DFT results

β-Ge3N4 (P63/m), neutral N vacancy (site 2 of 2), 28-atom cell, N-rich by PBE+D3(BJ) (remark: doubtful: it includes the strain energy of another functional's geometry) -> formation energy 2.80 eV
2H-CuGaO2 (P63/mmc), neutral O vacancy, 32-atom cell, from the pure elements by SevenNet-l3i5 (machine-learned potential) -> formation energy 4.63 eV
Ge1 Si1 Ti2 (P2/m, #10), neutral Si-on-Ti antisite defect, under +1.5% of biaxial strain in the (001) plane (on the ordered crystal's own axes), 24-atom cell, from the pure elements by PBEsol -> formation energy 1.47 eV
As3 In6 P1 Sb2 (P3m1, #156), neutral As-on-In antisite defect (site 1 of 6), 36-atom cell, from the pure elements by PBE -> formation energy 0.33 eV
Al1 As6 In6 P1 (P1, #1), neutral In monovacancy (site 5 of 6), 28-atom cell, from the pure elements by r2SCAN -> formation energy 4.02 eV
Na-Tl-Bi compound Na6TlBi (R-3m, #166), neutral Tl monovacancy, 32-atom cell, from the pure elements by PBE (remark: doubtful: it includes the strain energy of another functional's geometry) -> formation energy 0.62 eV
iridium tin oxide Ir3SnO8 (P2/m, #10), neutral H interstitial defect, 24-atom cell, from the pure elements by r2SCAN (remark: doubtful: it includes the strain energy of another functional's geometry) -> formation energy -0.03 eV
α-Ga4GeO8 (C2/m), neutral O vacancy (next to 4 Ga), 26-atom cell, from the pure elements by SevenNet-l3i5 (machine-learned potential) -> formation energy 4.62 eV
tantalum tungsten sulfide TaW3S8 (Pmm2, #25), neutral W monovacancy (site 2 of 3), 24-atom cell, from the pure elements by r²SCAN+rVV10 (remark: doubtful: it includes the strain energy of another functional's geometry) -> formation energy 6.57 eV
theta-Al2O3, neutral O interstitial, 30-atom cell, O-rich by SevenNet-0 (machine-learned potential) -> formation energy 2.36 eV
S1 Se1 (P2, #3), neutral O interstitial defect, 24-atom cell, Se-rich by LDA (remark: doubtful: it includes the strain energy of another functional's geometry) -> formation energy -1.06 eV
Mo1 S2 Se2 W1 (P3m1, #156), neutral S monovacancy (next to 3 Mo), 24-atom cell, from the pure elements by PBE+D3(BJ) -> formation energy 3.53 eV
tungsten molybdenum nitride WMoN2 (P63/mmc, #194), neutral N monovacancy, 32-atom cell, from the pure elements by optB88-vdW (remark: doubtful: it includes the strain energy of another functional's geometry) -> formation energy 1.28 eV
ZrAl3-type MgPd3, neutral Pd monovacancy (site 2 of 3), 32-atom cell, Pd-rich by PBE -> formation energy 1.35 eV
indium aluminum arsenide In5AlAs6 (P1, #1), neutral Al-on-As antisite defect (site 1 of 6), 24-atom cell, from the pure elements by RPBE (remark: doubtful: it includes the strain energy of another functional's geometry) -> formation energy 2.11 eV
Mo2S2SeTe (P3m1), neutral S-on-Se antisite, 24-atom cell, from the pure elements by LDA (remark: doubtful: it includes the strain energy of another functional's geometry) -> formation energy -0.66 eV